First-principles data

Ca5P3 (space group P63/mcm) / r²SCAN / μ_0M_s: 0.057 T / electron spin polarisation at ε_F: 7 %
RuNb2Si2 (space group C2/m) / r²SCAN / number of 4d electrons per niobium atom in filled states: 4.3 / occupied Nb 4d band center relative to the Fermi level: -2.53 eV / number of 4d electrons per ruthenium atom in filled states: 7.5 / occupied Ru 4d band center relative to the Fermi level: -3.08 eV / number of 3p electrons per silicon atom in filled states: 2.8 / occupied Si 3p band center relative to the Fermi level: -4.08 eV
Al4HfC4 (space group P-3m1) / r²SCAN / ħω_p: 1.79 eV / Fermi-surface rms average of v_F: 3.35 ×10⁵ m/s / resistivity–mean free path product (ρλ): 65.0 ×10⁻¹⁶ Ω m² / lowest plasma frequency ω_p: 0.36 eV / maximum plasma energy ħω_p: 2.18 eV / resistivity scaling figure of merit ρλ for the best axis: 45.0 ×10⁻¹⁶ Ω m²
CaAuGe2 (space group Cmcm) / r²SCAN / optical absorption per unit volume of a small spherical particle in water between 400 and 700 nm: 19 μm²/μm³ / optical absorption per unit volume of a small spherical particle in water between 700 and 1350 nm: 6.2 μm²/μm³
Ga3AuNa (space group I4mm) / r²SCAN / formation enthalpy: -0.25 eV per atom
Cs2As3 (space group Fmmm) / r2SCAN+rVV10 shifted to the HSE06 gap / threshold energy for direct absorption of 10 per micrometer: 1.52 eV / theoretical maximum power conversion efficiency of a 0.5 μm thick solar cell from direct absorption: 20.3 %
LaRhAl6 (space group P4/mmm) / r²SCAN / width of the hyperbolic region: 0.00 eV / average interband dielectric loss factor ε″ over the 800–2500 nm band: 38
Ti2RhSr3O9 (space group P4/mmm) / r²SCAN / average spin moment m_s per Rh site including the moments it induces: 1.11 μ_B